First-principles data

an independent-particle absorption spectrum (r2SCAN, shifted to HSE06's gap) run on triclinic Ca3Al2TiSi3O13F2 (space group #2) finished: computed optical absorption edge minus bandgap = 0.05 eV, birefringence at 589 nm = 0.065, refractive index n (λ = 589 nm) = 1.76